First-principles data

r²SCAN gives MgSc$_{2}$Sn$_{2}$ (P4/mbm) a calculated band-gap energy of 0.00 eV. vdW-DF3-opt1 gives BaPbNCl (Pmm2) a calculated band-gap energy of 0.00 eV.